Relaxed structures from a DFT study of the reaction Ti(N(CH3)2)3(Cp)* → Ti(N(CH3)2)2(Cp)* + N(CH3)2* on Si-terminated C54-TiSi2(111) precovered with 8.8 Cl per nm²

They can include metastable forms and reference structures, such as a clean host or a free molecule. Learned potentials proposed many of the starting structures, and made any amorphous part.

A slab (Cl16Si64Ti32), relaxed in rev-vdW-DF2 with the first 40 atoms held:
112
Lattice="13.9682 0 0 -5.9337 13.0041 0 0 0 27.5" pbc="T T F"
Si 10.981 0.555 6
Si 1.509 2.181 6
Si 6.006 3.806 6
Si 10.502 5.432 6
Si 1.03 7.057 6
Si 5.526 8.683 6
Si -3.946 10.308 6
Si 0.551 11.934 6
Si 8.08 1.548 6.934
Si -1.392 3.174 6.934
Si 3.104 4.799 6.934
Si 7.601 6.425 6.934
Si -1.871 8.05 6.934
Si 2.625 9.676 6.934
Si 7.122 11.301 6.934
Si -2.35 12.927 6.934
Ti 13.449 0.798 7.256
Ti 3.977 2.423 7.256
Ti 8.473 4.049 7.256
Ti -0.999 5.674 7.256
Ti 3.498 7.3 7.256
Ti 7.994 8.925 7.256
Ti -1.478 10.551 7.256
Ti 3.019 12.176 7.256
Ti 6.051 0.165 8.19
Ti 10.548 1.791 8.19
Ti 1.076 3.416 8.19
Ti 5.572 5.042 8.19
Ti 10.068 6.667 8.19
Ti 0.597 8.293 8.19
Ti 5.093 9.918 8.19
Ti -4.379 11.544 8.19
Si 1.948 1.04 8.512
Si 6.445 2.666 8.512
Si 10.941 4.291 8.512
Si 1.469 5.917 8.512
Si 5.965 7.542 8.512
Si -3.506 9.168 8.512
Si 0.99 10.793 8.512
Si 5.486 12.419 8.512
Si 8.455 0.483 9.432
Si -0.949 2.126 9.416
Si 7.992 5.335 9.434
Si -1.403 6.938 9.43
Si 7.48 10.203 9.422
Si 3.473 3.723 9.457
Si 3.028 8.558 9.478
Si -1.915 11.829 9.452
Si 4.308 1.311 9.719
Si 8.826 2.943 9.694
Si 8.348 7.837 9.713
Si -1.124 9.399 9.699
Si 3.339 11.077 9.727
Si 7.884 12.763 9.664
Si -0.588 4.562 9.754
Si 3.892 6.142 9.811
Si 11.006 0.667 10.481
Si 5.854 3.876 10.457
Si 10.518 5.514 10.526
Si 1.443 2.304 10.608
Si 0.962 7.148 10.643
Si 5.427 8.711 10.613
Si 0.45 12.042 10.585
Si -3.828 10.365 10.703
Ti -3.147 7.959 11.005
Ti -3.661 12.902 11.041
Ti 11.326 3.138 11.065
Ti 1.304 9.695 11.07
Ti 6.817 1.492 11.191
Ti 6.37 6.362 11.157
Ti 5.817 11.229 11.155
Ti 1.871 4.783 11.254
Si 8.291 11.377 11.726
Ti 3.287 7.375 11.948
Ti -1.509 10.598 11.878
Ti 13.503 0.862 11.986
Si 9.372 1.745 12.047
Ti 3.887 2.501 11.961
Ti 8.434 4.045 11.979
Ti -1.127 5.762 11.955
Si 8.857 6.511 12.011
Ti 7.773 8.829 12.032
Ti 2.891 12.194 12.033
Si -0.716 8.214 12.119
Si 4.607 0.073 12.204
Si -0.283 3.389 12.187
Si 3.77 9.821 12.17
Si 11.075 0.254 12.821
Si 6.019 3.772 12.755
Si 10.564 4.881 12.874
Si 3.984 5.05 12.978
Si 1.638 2.534 13.203
Si -3.568 8.756 13.195
Si 0.51 11.175 13.245
Si 5.39 7.527 13.266
Si 0.935 6.181 13.407
Cl 6.343 10.196 13.443
Cl -4.809 12.504 13.471
Cl 7.252 0.362 13.557
Cl 2.011 7.983 14.039
Cl 4.29 1.151 14.166
Cl 3.512 10.952 14.223
Cl -2.575 10.321 14.254
Cl 7.524 3.892 14.413
Cl 12.261 0.81 14.517
Cl -2.271 5.615 14.505
Cl 8.753 8.472 14.547
Cl 3.948 4.763 15.082
Cl 1.394 2.273 15.281
Cl 5.689 7.541 15.328
Cl 0.471 10.799 15.309
Cl 0.764 5.504 15.378
